According to transition-state theory on r²SCAN+rVV10, one Xe atom in amorphous phase of SiO2 (passing through a ring of 7 Si and 7 O at one periodic cell's bottleneck, centred 2.07 Å from the nearest atom of the undisturbed structure, closest contact 2.79 Å between Xe of the gas and O of the glass) (remark: not checked against measurements; a learned potential made the glass; uncertain by an order of magnitude or more; a real film may be far more permeable) has a decadic logarithm of the gas permeability coefficient in mol·m⁻¹·s⁻¹·Pa⁻¹ for that cell at infinite dilution and 25 °C of -60.9, a decadic logarithm of the gas permeability coefficient in mol·m⁻¹·s⁻¹·Pa⁻¹ for that cell at infinite dilution and 200 °C of -43.8, a decadic logarithm of the gas permeability coefficient in mol·m⁻¹·s⁻¹·Pa⁻¹ for that cell at infinite dilution and 400 °C of -35.1 and a decadic logarithm of the gas permeability coefficient in mol·m⁻¹·s⁻¹·Pa⁻¹ for that cell at infinite dilution and 900 °C of -26.4.
At the transition-state theory on rev-vdW-DF2 on r²SCAN+rVV10 geometries level, one CO molecule in hydrogenated amorphous carbon (a-C:H) with 36% H (modelled as C96H54) (remark: not checked against measurements; the glass is a bond-switching model; for the intact gas, which may also react with the glass; uncertain by an order of magnitude or more; a real film may be far more permeable; in some cells a lower path may be missing) shows a common logarithm of the infinite-dilution permeability in mol m⁻¹ s⁻¹ Pa⁻¹ at T = 25 °C (median of 5 supercells) of -45.4, a common logarithm of the infinite-dilution permeability in mol m⁻¹ s⁻¹ Pa⁻¹ at T = 200 °C (median of 5 supercells) of -34.4 and a common logarithm of the infinite-dilution permeability in mol m⁻¹ s⁻¹ Pa⁻¹ at T = 400 °C (median of 5 supercells) of -28.7.